Simulation summary

Compound & Symmetry & Functional & Highest Stoner factor \\
\hline
lutetium sulfide LuS & #187 & linear response in LDA & 1.08 \\